DFT results

compound & symmetry & functional & atomic volume [Å^3/atom] \\
\hline
MgMn2Te3 & P63/mcm & r2SCAN+rVV10 & 24.8 \\
Li4NbO5 & P-1 & r2SCAN & 9.3 \\
MgSiO$_{2}$(CO$_{3}$) & P1 & r2SCAN+rVV10 & 12.2 \\
Co$_{2}$VO$_{4}$ & Cm & r2SCAN+U & 10.6 \\